Computed values

Q: What does MACE-MPA-0+D3(BJ) (machine-learned potential) give for KNa2TaNb2O9 (space group Pm, monoclinic)?
A: The heat of formation is -2.70 eV/atom.

Q: What does PBEsol give for Fe3Co5 (space group Amm2)?
A: The heat of formation is 0.08 eV/atom.

Task: estimate the PBE result for In3SbP2 (space group I-4m2, tetragonal).
Answer: heat of formation -0.14 eV/atom

Task: estimate the PET-MAD-S 1.6 (machine-learned potential) result for TaNbCTe (space group Imm2, orthorhombic).
Answer: heat of formation -0.08 eV/atom

Task: estimate the PET-MAD-S 1.6 (machine-learned potential) result for a 2D sheet of Ge2Sc2S5 (space group P-3m1, trigonal) (1-layer slab) (remark: doubtful: it includes the strain energy of another functional's geometry).
Answer: heat of formation -1.27 eV/atom

Q: What does PBE give for Nb4W8TaMo (space group Amm2, orthorhombic)?
A: The heat of formation is -0.07 eV/atom.

Q: What does SevenNet-l3i5+D3(BJ) (machine-learned potential) give for BaSr3Sn4O8 (space group P1)?
A: The heat of formation is -2.11 eV/atom.

Task: estimate the optB88-vdW result for Ag3PtAu2 (space group C2) (remark: doubtful: it includes the strain energy of another functional's geometry).
Answer: heat of formation -0.04 eV/atom

Task: estimate the PBE result for Ba2SrCaZr4O12 (space group I4/mmm, tetragonal).
Answer: heat of formation -3.24 eV/atom

Task: estimate the LAK result for KH (space group Fm-3m, cubic) (remark: doubtful: it includes the strain energy of another functional's geometry).
Answer: heat of formation -0.33 eV/atom
In the lab, it shows a formation enthalpy of -58 kJ/mol (cubic).

Q: What does LDA give for TaNb2CN2 (space group Imm2) (remark: doubtful: it includes the strain energy of another functional's geometry)?
A: The heat of formation is -1.17 eV/atom.

Task: estimate the PBEsol result for FePt2Ni2 (space group R-3m, rhombohedral).
Answer: heat of formation 0.01 eV/atom

Q: What does PBE+D3 give for InAl2N3 (space group P3m1, trigonal) (remark: doubtful: it includes the strain energy of another functional's geometry)?
A: The heat of formation is -0.98 eV/atom.

Q: What does r2SCAN give for WMoN2 (space group P-3m1, trigonal)?
A: The heat of formation is -0.38 eV/atom.

Task: estimate the MACE-MPA-0 (machine-learned potential) result for WRuN (space group P4/nmm, tetragonal).
Answer: heat of formation -0.12 eV/atom

Q: What does r2SCAN give for cristobalite-type BAsO4 (space group I-4)?
A: The heat of formation is -1.83 eV/atom.

Task: estimate the revPBE result for GaAl4P3As2 (space group Imm2, orthorhombic) (remark: doubtful: it includes the strain energy of another functional's geometry).
Answer: heat of formation -0.53 eV/atom

Task: estimate the MACE-MPA-0 (machine-learned potential) result for Pb4Si4C5Ge3 (space group Pm, monoclinic).
Answer: heat of formation 0.65 eV/atom

Task: estimate the LDA result for a 2D sheet of MoSeTe (space group Pm, monoclinic) (1-layer slab) (remark: doubtful: it includes the strain energy of another functional's geometry).
Answer: heat of formation -0.45 eV/atom

Task: estimate the r2SCAN result for Ca2WMoO8 (space group I-4) (remark: doubtful: it includes the strain energy of another functional's geometry).
Answer: heat of formation -2.83 eV/atom

Q: What does LDA give for a 2D sheet of Ge2SSe (space group P21/m, monoclinic) (1-layer slab)?
A: The heat of formation is -0.16 eV/atom.

Q: What does rev-vdW-DF2 give for Pt2SSe2Te (space group P3m1) (remark: doubtful: it includes the strain energy of another functional's geometry)?
A: The heat of formation is -0.34 eV/atom.

Q: What does PBEsol give for Sn2GeSiO8 (space group Pm)?
A: The heat of formation is -1.94 eV/atom.

Task: estimate the PET-MAD-S 1.6 (machine-learned potential) result for a 2D sheet of TiMoTe4 (space group Pmn21, orthorhombic) (1-layer slab) (remark: doubtful: it includes the strain energy of another functional's geometry).
Answer: heat of formation -0.41 eV/atom